Within HSE06, NaCu₃ZrTeSeS₂ (Cm, No. 8) is found to have an average nearest-neighbor distance around Se (CN = 5) of 2.621 Å and an average nearest-neighbor distance around Te (CN = 5) of 2.807 Å.
A (100) film of TiPt₈ (thickness ≈ 8 Å, Ni substituted for the outermost Pt) was studied in PBEsol, where its mean nearest-neighbour (NN) spacing equals 2.511 Å, its vertical distance between the top and bottom atoms equals 6.399 Å and its separation between a replacement atom and the closest atom in the rest of the thin film equals 2.454 Å.
Within r2SCAN, a (100) film of RbCuF₃ (thickness ≈ 12 Å, H substituted for the outermost F) (remark: doubtful) is found to have an E_vac − EF of 4.64 eV.
Within TM, BaZrO3 (R-3) is found to have an orientationally averaged effective hole mass (harmonic average) of 2.962 m_e.
Within r2SCAN, a neutral Fe-on-Mn antisite (next to 4 Fe and 8 Mn) in CrMn5Fe2 (I4/mmm) (32-atom cell) (remark: doubtful: the cell may not be fully relaxed) is found to have a DOS near EF (about ±0.4 eV) of 0.949 states/eV per atom.
TaWS₄ (R3m, No. 160) was studied in r2SCAN+D3(BJ), where its DOS near EF (about ±0.4 eV) equals 0.333 states/eV per atom.
In substituting for Sc (8-fold site) in Sc5Si3 (P63/mcm) (1 in 30) was studied in SCAN+rVV10 (remark: doubtful: it includes the strain energy of another functional's geometry), where its substitution energy equals 1.68 eV.
the Heusler Ni₂MnSn(110) surface (Fm-3m, No. 225) (thickness t = 4.2 Å) was studied in r2SCAN, where its net spin moment equals 1.29 μ_B/atom.
Within r2SCAN+D3(BJ), Nb₃PtS₈ (P-3m1, No. 164) (remark: doubtful: the cell and its end members may not have kept one structure) is found to have a mixing energy relative to PtS₂ and NbS₂ in the P-3m1 structure of 106.5 meV per atom.
The point defect Fe_{Pd} in Pd₃Se₈ (R-3, No. 148) (substituted fraction x = 1/9) was studied in PBEsol (remark: doubtful: the cells may differ in a second way, such as a distortion that only some of them made, so their differences needn't come from the stated change), where its substitution energy equals -0.33 eV.
Within r2SCAN, the (001) surface of Ru2CoAl2 (I4/mmm) (7.0 Å film) is found to have a net spin moment of 0.61 μ_B/atom.
Within LDA, the PtBiS(001) surface (P2₁3, No. 198) (thickness t = 6.3 Å) (remark: doubtful: it includes the strain energy of another functional's geometry) is found to have a γ_surf of 0.73 J m-2.
Within HSE06, a sheet of NbSe₂I₂ is found to have an electron affinity of 3.79 eV.
The point defect In_{Pd}[0] in HfPd₂In (P4/mmm, No. 123) (relative to the pure elements, supercell of 32 atoms) was studied in r2SCAN, where its formation energy E_f equals 1.54 eV.
Ge₄Sn₄SeS₃Te₄ (Pm, No. 6) was studied in HSE06 (remark: doubtful: it includes the strain energy of another functional's geometry), where its mixing energy relative to GeSnSTe and GeSnSeTe in the R3m structure equals -0.315 meV per atom.
Within r2SCAN+SOC, the Sr₂IrN₂(001) surface (I4/mmm, No. 139) (thickness t = 18.6 Å) is found to have a γ_surf of 0.77 J m-2.
Within r2SCAN, Cs6GaBAs4 (C2) (remark: doubtful) is found to have an orientationally averaged effective hole mass (harmonic average) of 2.026 m_e.
A neutral Pd vacancy (next to 5 Pd, 8 Sc and 1 Zn) in Sc4Pd3Zn (P4/mmm) (32-atom cell) was studied in r2SCAN, where its average displacement of first-nearest-neighbor atoms away from the defect site equals -0.019 Å and its largest displacement of a host atom equals 0.072 Å.
Within SCAN+rVV10, a (10-10) film of MoPd5 (about 8 Å thick ({11-20} on the underlying hexagonal axes)) is found to have a DOS near EF (about ±0.2 eV) of 0.957 states/eV per atom.
Within HSE06, the LaAlWO₆(11-20) surface (P312, No. 149) (thickness t = 5.1 Å) is found to have a computed band gap of 4.50 eV.
Within MS-PBEl, the (0001) surface of ScZr3In3 (P63/m) (12.2 Å film) is found to have an E_vac − EF of 3.79 eV.
Sn substituting for Si in LaScRhSi2 (I-4m2) (1 in 10) was studied in r2SCAN, where its unit-cell edge length a equals 4.228 Å, its c-axis lattice parameter equals 11.23 Å, its ⟨dNN⟩ (dopant site, 5-fold coordination) equals 2.767 Å and its relative change in volume per atom equals 2.495 %.
A neutral Pd-on-In antisite in Pd5InGe (P4/mmm) (28-atom cell, from the pure elements) was studied in r2SCAN+rVV10, where its formation energy E_f equals 2.10 eV.
The point defect Co_{Ir} (next to 6 Ga and 7 Ir) in Ir₂Ga (P2/m, No. 10) (substituted fraction x = 1/16) was studied in PBEsol, where its substitution energy equals 0.18 eV.